We ran r²SCAN shifted to the HSE06 gap on Al2ZnSe4 (I-42m, no. 121) and found that its n⊥c (λ = 589 nm) is 2.50 and its refractive index along the c axis at 589 nm is 2.52.

We ran r²SCAN+U shifted to the HSE06 gap on URbCl6 (R-3m, no. 166) and found that its n⊥c (λ = 589 nm) is 1.82 and its refractive index along the c axis at 589 nm is 1.85.

We ran r²SCAN shifted to the HSE06 gap on InCu2YO4 (P-3m1, no. 164) and found that its n⊥c (λ = 589 nm) is 2.18 and its refractive index along the c axis at 589 nm is 2.00.

We ran r²SCAN+rVV10 shifted to the HSE06 gap on ScCdAgBr6 (P-31c, no. 163) and found that its n⊥c (λ = 589 nm) is 2.15 and its refractive index along the c axis at 589 nm is 2.14.

We ran r²SCAN+rVV10 shifted to the HSE06 gap on VTlRb2Se4 (I-42m, no. 121) and found that its n⊥c (λ = 589 nm) is 2.56 and its refractive index along the c axis at 589 nm is 3.45.

We ran r²SCAN shifted to the HSE06 gap on SrFeN2 (P-1) and found that its principal refractive index at 589 nm (19° from a) is 2.71, its principal refractive index at 589 nm (35° from b) is 2.75 and its n at 589 nm along the indicatrix axis 14° from the crystallographic c axis is 3.77.

When ScGa2AlS6 (C2/c) is calculated with r²SCAN shifted to the HSE06 gap, the principal refractive index at 589 nm (4° from a) is 2.60, the b-axis refractive index at 589 nm is 2.63 and the n (λ = 589 nm, E nearly ⊥ ab) is 2.64.

When KCuPO4·H2O (P21/c, no. 14) is calculated with r²SCAN shifted to the HSE06 gap, the n at 589 nm along the indicatrix axis 30° from the crystallographic c axis is 1.59, the principal refractive index at 589 nm (27° from a) is 1.67 and the b-axis refractive index at 589 nm is 1.68.

When Sr3CdO4 (Cmmm) is calculated with r²SCAN shifted to the HSE06 gap, the na(589 nm) is 1.97, the b-axis refractive index at 589 nm is 1.98 and the refractive index along the c axis at 589 nm is 1.99.

We ran r²SCAN+rVV10 shifted to the HSE06 gap on C9H10AgClN6O4 (P-1, no. 2) and found that its n at 589 nm along the indicatrix axis 31° from the crystallographic c axis is 1.58, its principal refractive index at 589 nm (22° from b) is 1.74 and its principal refractive index at 589 nm (46° from a) is 1.85.

When UBaK2F8 (I-4m2, no. 119) is calculated with r²SCAN+U shifted to the HSE06 gap, the n⊥c (λ = 589 nm) is 1.50 and the refractive index along the c axis at 589 nm is 1.51.

When SnH4 (C2/c, no. 15) is calculated with r²SCAN+rVV10 shifted to the HSE06 gap, the b-axis refractive index at 589 nm is 1.73, the n at 589 nm along the indicatrix axis 54° from the crystallographic c axis is 1.73 and the principal refractive index at 589 nm (23° from a) is 1.75.

We ran r²SCAN+U shifted to the HSE06 gap on ULiF4 (C2/c, no. 15) and found that its n at 589 nm along the indicatrix axis 14° from the crystallographic c axis is 1.59, its principal refractive index at 589 nm (30° from a) is 1.64 and its b-axis refractive index at 589 nm is 1.67.

When CsSb4O6I (P6/mmm, no. 191) is calculated with r²SCAN+rVV10 shifted to the HSE06 gap, the n⊥c (λ = 589 nm) is 2.22 and the refractive index along the c axis at 589 nm is 2.01.

When Ag2ZnF6 (P21/c) is calculated with r²SCAN shifted to the HSE06 gap, the n at 589 nm along the indicatrix axis 53° from the crystallographic c axis is 1.67, the b-axis refractive index at 589 nm is 2.00 and the principal refractive index at 589 nm (25° from a) is 2.31.

When IrFrF6 (C2/m, no. 12) is calculated with r²SCAN shifted to the HSE06 gap, the principal refractive index at 589 nm (34° from a) is 1.15, the n at 589 nm along the indicatrix axis 44° from the crystallographic c axis is 1.49 and the principal refractive index at 589 nm (33° from b) is 1.53.

We ran r²SCAN shifted to the HSE06 gap with spin–orbit coupling on BaBi2Mo4O16 (C2/c) and found that its b-axis refractive index at 589 nm is 2.30, its n at 589 nm along the indicatrix axis 20° from the crystallographic c axis is 2.31 and its principal refractive index at 589 nm (21° from a) is 2.36.

When ZrCs2Ge3O9 (P63/m, no. 176) is calculated with r²SCAN shifted to the HSE06 gap, the n⊥c (λ = 589 nm) is 1.74 and the refractive index along the c axis at 589 nm is 1.78.

When ThHgNa2S4 (P2/m, no. 10) is calculated with r²SCAN shifted to the HSE06 gap, the refractive index along the c axis at 589 nm is 2.41, the RI (589 nm, ⊥ bc plane) is 2.63 and the b-axis refractive index at 589 nm is 2.71.

When K2SO3 (P-3m1, no. 164) is calculated with r²SCAN shifted to the HSE06 gap, the n⊥c (λ = 589 nm) is 1.62 and the refractive index along the c axis at 589 nm is 1.56.

When ZrCuAgTe3 (C2/m, no. 12) is calculated with r²SCAN+rVV10 shifted to the HSE06 gap, the n (λ = 589 nm, E nearly ⊥ ab) is 3.72, the b-axis refractive index at 589 nm is 3.84 and the principal refractive index at 589 nm (5° from a) is 4.30.

When CrBaF5 (C2/c, no. 15) is calculated with r²SCAN+U shifted to the HSE06 gap, the refractive index along the c axis at 589 nm is 1.46, the b-axis refractive index at 589 nm is 1.48 and the RI (589 nm, ⊥ bc plane) is 1.50.

We ran r²SCAN shifted to the HSE06 gap on YLi5O4 (P2/m, no. 10) and found that its n at 589 nm along the indicatrix axis 25° from the crystallographic c axis is 1.75, its b-axis refractive index at 589 nm is 1.76 and its principal refractive index at 589 nm (27° from a) is 1.77.

We ran r²SCAN shifted to the HSE06 gap with spin–orbit coupling on BiLaS3 (P21/m, no. 11) and found that its principal refractive index at 589 nm (21° from a) is 3.62, its n at 589 nm along the indicatrix axis 25° from the crystallographic c axis is 3.78 and its b-axis refractive index at 589 nm is 3.82.

We ran r²SCAN+rVV10 shifted to the HSE06 gap on V2SrO2F8 (C2/m, no. 12) and found that its refractive index n for 589 nm light polarised nearly normal to the b–c plane is 1.60, its b-axis refractive index at 589 nm is 1.62 and its n at 589 nm along the indicatrix axis 3° from the crystallographic c axis is 1.80.

When TlMnNpCl6 (P-31c) is calculated with r²SCAN+U+rVV10 shifted to the HSE06 gap, the n⊥c (λ = 589 nm) is 1.81 and the refractive index along the c axis at 589 nm is 1.78.

When AgNa2CsCl4 (Cmcm, no. 63) is calculated with r²SCAN+rVV10 shifted to the HSE06 gap, the na(589 nm) is 1.70, the b-axis refractive index at 589 nm is 1.69 and the refractive index along the c axis at 589 nm is 1.69.

We ran r²SCAN+rVV10 shifted to the HSE06 gap on AgHI2 (Pccm, no. 49) and found that its na(589 nm) is 2.31, its b-axis refractive index at 589 nm is 2.31 and its refractive index along the c axis at 589 nm is 2.07.

We ran r²SCAN+rVV10 shifted to the HSE06 gap on Zn2LiKCl6 (C2/c, no. 15) and found that its b-axis refractive index at 589 nm is 1.66, its principal refractive index at 589 nm (6° from a) is 1.66 and its n (λ = 589 nm, E nearly ⊥ ab) is 1.68.

When NpZnBaO5 (C2/c, no. 15) is calculated with r²SCAN shifted to the HSE06 gap, the n at 589 nm along the indicatrix axis 17° from the crystallographic c axis is 2.00, the b-axis refractive index at 589 nm is 2.07 and the principal refractive index at 589 nm (41° from a) is 2.10.

When PbSmInBr6 (P-31c) is calculated with r²SCAN+rVV10 shifted to the HSE06 gap, the n⊥c (λ = 589 nm) is 2.17 and the refractive index along the c axis at 589 nm is 2.12.

When Pb2RbF5 (Immm, no. 71) is calculated with r²SCAN shifted to the HSE06 gap, the na(589 nm) is 1.78, the b-axis refractive index at 589 nm is 1.75 and the refractive index along the c axis at 589 nm is 1.76.